{"formula": "TiN(100) (clean surface)", "case": "surface Ti atom (bonded to 5 N, and to Cl of the adsorbate; 0.1 Å below the adsorbate-free surface's top heavy atom; one of 4 alike) beside intact adsorbed SiCl4, θ = 0.86 nm⁻²", "xc": "r2SCAN+rVV10", "remark": "at best metastable, as a reacted form is lower", "shortest Ti–N bond [angstrom]": 2.01, "distance from Ti to its farthest bonded N neighbor [angstrom]": 2.27, "d(Ti–Cl_ads) [angstrom]": 2.60}